| crystal | symmetry | functional | electron mean free path λ at 300 K (r2SCAN) [nm] |
|---|---|---|---|
| PtSi2 | Pnnm, no. 58 | phonons alone in r2SCAN, at 300 K | 7.8 |
| N3YZr2 | P-3m1, no. 164 | phonons alone in r2SCAN, at 300 K | 6.5 |
| Al5Hf2Li | Pbam, no. 55 | phonons alone in r2SCAN, at 300 K | 18.3 |